With TM, we obtain for Ag3VTe4 [P-43m] a directionally averaged hole effective mass (harmonic mean) of 0.429 m0.
Calculations on RbKMgGeO4 [I-4] with r²SCAN+D3(BJ)-ATM yield a directionally averaged hole effective mass (harmonic mean) of 2.731 m0, a frequency of the highest optical mode at Γ in the computed cell of 808.0 cm-1 and an alloy formation enthalpy from the I-4 parent compounds K2MgGeO4 and Rb2MgGeO4 of 11.99 meV per atom.
With SCAN, we obtain for GaB2N2P [I-4m2] a directionally averaged hole effective mass (harmonic mean) of 0.350 m0.
With LDA, we obtain for CsCuCdS2 [Cmme] (remark: doubtful) a directionally averaged hole effective mass (harmonic mean) of 1.294 m0.
With HSE03+SOC, we obtain for ordered Sr0.5Ca0.5ZrO3 [Imm2] (remark: doubtful) a directionally averaged hole effective mass (harmonic mean) of 2.024 m0.
Calculations on Na2ScSbTe4 [P2/m] with MS0 yield a directionally averaged hole effective mass (harmonic mean) of 0.280 m0.
With PBEsol, we obtain for GaAl5P5As [Cm] a directionally averaged hole effective mass (harmonic mean) of 0.330 m0, a Hill-averaged shear modulus GH of 45.57 GPa, an E_VRH of 115.8 GPa, a VRH Poisson's ratio of 0.270 and an empirically predicted hardness HV of 6.881 GPa.
Calculations on GaAl4As4Bi [I-4m2] with PBEsol (remark: doubtful) yield a directionally averaged hole effective mass (harmonic mean) of 0.308 m0.
With SCAN+rVV10, we obtain for ordered GaSe0.25S0.75 [Cm] a directionally averaged hole effective mass (harmonic mean) of 0.399 m0.
With PBEsol, we obtain for HgTl2Cl2 [I4/mmm] a directionally averaged hole effective mass (harmonic mean) of 1.926 m0, an elastic modulus C11 of 9.45 GPa, an elastic modulus C12 of 14.00 GPa, an elastic modulus C13 of 8.94 GPa and an elastic modulus C33 of 16.46 GPa.
Calculations on barium molybdate [Cmcm] with BEEF-vdW (remark: doubtful) yield a directionally averaged hole effective mass (harmonic mean) of 5.898 m0.
With mBJ, we obtain for Li2AgPO4 [I-42m] (remark: doubtful) a directionally averaged hole effective mass (harmonic mean) of 2.198 m0.
Calculations on Pb3CdSe2Te2 [R3m] with rev-vdW-DF2 yield a directionally averaged hole effective mass (harmonic mean) of 0.237 m0.
Calculations on Mg2BeP2 [P3m1] with TASK (remark: doubtful) yield a directionally averaged hole effective mass (harmonic mean) of 0.489 m0.
With r²SCAN+D4, we obtain for In2GaAlSb4 [Amm2] (remark: doubtful: the gap is so narrow that the bands may be inverted) a directionally averaged hole effective mass (harmonic mean) of 0.058 m0.
Calculations on Al2PAsO8 [Cmmm] with TASK yield a directionally averaged hole effective mass (harmonic mean) of 1.334 m0.
With r2SCAN, we obtain for Cs2Na2CdP2 [R-3m] (remark: doubtful) a directionally averaged hole effective mass (harmonic mean) of 1.866 m0.
With r2SCAN, we obtain for La3LuN2Se2F2 [Cm] a directionally averaged hole effective mass (harmonic mean) of 2.258 m0, a frequency of the highest optical mode at Γ in the computed cell of 534.0 cm-1 and an alloy formation enthalpy from the C2/m parent compounds La2NSeF and Lu2NSeF of 54.22 meV per atom.
With r2SCAN, we obtain for MgB2SiO6 [R-3] (remark: doubtful) a directionally averaged hole effective mass (harmonic mean) of 1.407 m0.
Calculations on CaB2S4 [Cccm] with r²SCAN+rVV10 (remark: doubtful) yield a directionally averaged hole effective mass (harmonic mean) of 0.625 m0.
With TASK, we obtain for ordered RbTa0.5Nb0.5O3 [R3m] (remark: doubtful) a directionally averaged hole effective mass (harmonic mean) of 1.539 m0.
Calculations on Li2YLuSeS3 [Pm] with PBEsol yield a directionally averaged hole effective mass (harmonic mean) of 0.828 m0, a Hill-averaged shear modulus GH of 32.22 GPa, an E_VRH of 79.92 GPa, a VRH Poisson's ratio of 0.240 and a speed of sound (longitudinal, polycrystalline) of 4.457 km s⁻¹.
Calculations on MoSnS4 [I-4] with PBEsol (remark: doubtful: the gap is so narrow that the bands may be inverted) yield a directionally averaged hole effective mass (harmonic mean) of 0.293 m0.
With LDA, we obtain for GaAl2B2As5 [R3m] (remark: doubtful: the gap is so narrow that the bands may be inverted) a directionally averaged hole effective mass (harmonic mean) of 0.199 m0.
Calculations on CsKPdSi2 [P-6m2] with rev-vdW-DF2 (remark: doubtful) yield a directionally averaged hole effective mass (harmonic mean) of 0.667 m0.
With PBEsol+U+SOC, we obtain for BaSr2ZnSi2O8 [P-3m1] (remark: doubtful) a directionally averaged hole effective mass (harmonic mean) of 2.886 m0.
Calculations on LiBTiO4 [I-4] with PBEsol (remark: doubtful) yield a directionally averaged hole effective mass (harmonic mean) of 4.231 m0.
With LDA, we obtain for NaCuS [P-6m2] (remark: doubtful: the gap is so narrow that the bands may be inverted) a directionally averaged hole effective mass (harmonic mean) of 0.395 m0.
With PBEsol, we obtain for CsScSe2 [C2/c] a directionally averaged hole effective mass (harmonic mean) of 1.290 m0.
Calculations on ordered Mg0.5Cd0.25Zn0.25O [P-42m] with r²SCAN+D3(BJ)-ATM yield a directionally averaged hole effective mass (harmonic mean) of 0.883 m0.
With r²SCAN+D3(BJ), we obtain for ordered In0.5Ga0.5AlO3 [R3m] (remark: doubtful) a directionally averaged hole effective mass (harmonic mean) of 1.745 m0.
With LDA, we obtain for YScIn2N4 [P4mm] a directionally averaged hole effective mass (harmonic mean) of 0.730 m0.